Simulation summary

The (001) surface of TaNb4 in I4/m (6.5 Å film) was studied in DFT-PBEsol, where its density of states within about 0.2 eV of the Fermi level equals 1.560 states/eV per atom. Sc3Zn4Al2 in C2/m was studied in BLYP, where its density of states within about 0.2 eV of the Fermi level equals 0.685 states/eV per atom. Within vdW-DF3-opt2, V3W3Ge2(10-10) in R32 (3.9 Å thin film) is found to have a density of states within about 0.2 eV of the Fermi level of 1.028 states/eV per atom. Within optB88-vdW, Hf3MoRu2 in P4/mmm is found to have a density of states within about 0.2 eV of the Fermi level of 0.675 states/eV per atom. The (001) surface of Y2Hf2N3 in C2/m (16.4 Å film) was studied in DFT-r2SCAN, where its density of states within about 0.2 eV of the Fermi level equals 0.418 states/eV per atom. Fe3Pt(100) in I4/mmm (5.5 Å thin film) was studied in DFT-PBEsol, where its density of states within about 0.2 eV of the Fermi level equals 1.087 states/eV per atom, its spin polarisation near the Fermi level equals -59.88 % and its largest spin moment on one atom equals 2.981 μB. MnIrCoAl(110) in F-43m (8.3 Å thin film) was studied in DFT-HSE06, where its density of states within about 0.2 eV of the Fermi level equals 0.305 states/eV per atom, its spin polarisation near the Fermi level equals 5.28 % and its largest spin moment on one atom equals 4.131 μB. Ta2NbGe2(100) in P4/mbm (3.4 Å thin film) was studied in WC, where its density of states within about 0.2 eV of the Fermi level equals 1.062 states/eV per atom. Within DFT-r2SCAN, La6NiSn2(111) in Fm-3m (11.7 Å thin film) is found to have a density of states within about 0.2 eV of the Fermi level of 1.288 states/eV per atom. Within r2SCAN+rVV10, copper diselenide(11-20) in P63/mmc (9.5 Å thin film) is found to have a density of states within about 0.2 eV of the Fermi level of 0.556 states/eV per atom. Within rev-vdW-DF2, Sn3Ge5C2 in Imm2 is found to have a density of states within about 0.2 eV of the Fermi level of 0.174 states/eV per atom, a shear modulus (Hill average) of 31.28 GPa, a Young's modulus (Hill average) of 80.69 GPa, a Poisson's ratio (Hill average) of 0.290, a Vickers hardness (empirical estimate) of 4.723 GPa and a longitudinal speed of sound in a polycrystal of 4.364 km/s. Within PBEsol+D3(BJ), In2PAs(110) in P4/mmm (5.6 Å thin film) (remark: doubtful) is found to have a density of states within about 0.2 eV of the Fermi level of 0.599 states/eV per atom. Within DFT-PBEsol, BaAg2InSn(010) in Imm2 (9.6 Å thin film) is found to have a density of states within about 0.2 eV of the Fermi level of 0.505 states/eV per atom. Fe2CoNi3(010) in Cmmm (20.9 Å thin film) was studied in DFT-PBEsol, where its density of states within about 0.2 eV of the Fermi level equals 0.781 states/eV per atom, its spin polarisation near the Fermi level equals -60.33 % and its largest spin moment on one atom equals 2.981 μB. Within DFT-r2SCAN, PdNi2P(010) in Cmcm (8.3 Å thin film) is found to have a density of states within about 0.2 eV of the Fermi level of 0.587 states/eV per atom. Within rev-vdW-DF2, the (100) surface of LaPdGeP in P4/nmm (12.5 Å film) is found to have a density of states within about 0.2 eV of the Fermi level of 0.523 states/eV per atom. Within DFT-HSE06, PdCuZnAl(110) in P4mm (6.4 Å thin film) (remark: doubtful) is found to have a density of states within about 0.2 eV of the Fermi level of 0.316 states/eV per atom. Ag2CuInSe4(100) in I-42m (14.2 Å thin film) was studied in DFT-PBEsol, where its density of states within about 0.2 eV of the Fermi level equals 0.471 states/eV per atom. Within DFT-PBEsol, RhPt3In in Cmcm is found to have a density of states within about 0.2 eV of the Fermi level of 0.992 states/eV per atom, a shear modulus (Hill average) of 75.21 GPa, a Young's modulus (Hill average) of 204.0 GPa, a Poisson's ratio (Hill average) of 0.356, a longitudinal speed of sound in a polycrystal of 4.420 km/s and a transverse speed of sound in a polycrystal of 2.088 km/s. The (110) surface of Ba4Mg5Y in P4/mmm (8.7 Å film) was studied in DFT-HSE06, where its density of states within about 0.2 eV of the Fermi level equals 0.982 states/eV per atom. Mn2Fe(100) in C2/m (17.3 Å thin film) was studied in DFT-r2SCAN, where its density of states within about 0.2 eV of the Fermi level equals 1.133 states/eV per atom. Mo3Co3Al2 in R32 was studied in optB88-vdW, where its density of states within about 0.2 eV of the Fermi level equals 0.885 states/eV per atom. Within DFT-r2SCAN, SrIr2Si2(100) in I4/mmm (4.1 Å thin film) is found to have a density of states within about 0.2 eV of the Fermi level of 0.567 states/eV per atom. A (001) film of Mg2Pd4Sn3 (about 9 Å thick ({0001} on the underlying hexagonal axes)) was studied in DFT-r2SCAN, where its density of states within about 0.2 eV of the Fermi level equals 0.627 states/eV per atom. Within DFT-HSE06, Sc5Rh4Sn(110) in P4/mmm (4.4 Å thin film) (remark: doubtful) is found to have a density of states within about 0.2 eV of the Fermi level of 0.484 states/eV per atom. BaMg3(10-11) in P63/mmc (8.2 Å thin film) was studied in DFT-r2SCAN (remark: doubtful), where its density of states within about 0.2 eV of the Fermi level equals 0.866 states/eV per atom. Within DFT-r2SCAN, a slab model of the (11-20) surface of BaAuSn (~12 Å thick, outermost Sn replaced by Pb) is found to have a density of states within about 0.2 eV of the Fermi level of 0.533 states/eV per atom. Within MS-PBEl, Ti4Pd in I4/mmm is found to have a density of states within about 0.2 eV of the Fermi level of 1.317 states/eV per atom. Within DFT-PBEsol, BaPdSi3(100) in I4mm (6.6 Å thin film) is found to have a density of states within about 0.2 eV of the Fermi level of 0.549 states/eV per atom. Within DFT-HSE06, TiPd2Zn3(110) in P4mm (9.0 Å thin film) (remark: doubtful) is found to have a density of states within about 0.2 eV of the Fermi level of 0.310 states/eV per atom. AuAg(11-20) in P-6m2 (7.1 Å thin film) was studied in r2SCAN+rVV10 (remark: doubtful), where its density of states within about 0.2 eV of the Fermi level equals 0.350 states/eV per atom. Within DFT-r2SCAN, ZrPd2Sb in P63/mmc is found to have a density of states within about 0.2 eV of the Fermi level of 0.573 states/eV per atom.